Computed values

According to HSE06, N on C's site next to a vacancy of Si in 4H-SiC [P63mc] (4H polytype, charge 0, spin 3/2, on the hexagonal site of C and the quasi-cubic site of Si, about Cs symmetry, nucleus: C with 4 Si at 1.88 to 1.91 Å, 2.92 Å from the atom with the most spin, mean of 2 alike) (remark: a state with opposed spins is lower; not HSE06's ground state) has a ¹³C hyperfine A-tensor eigenvalue closest to zero of 5.37 MHz, an intermediate-magnitude principal value of the ¹³C hyperfine tensor of 5.53 MHz, a principal ¹³C hyperfine coupling constant of largest magnitude of 10.2 MHz and a core spin-polarisation contribution to the ¹³C Fermi contact term of -1.52 MHz.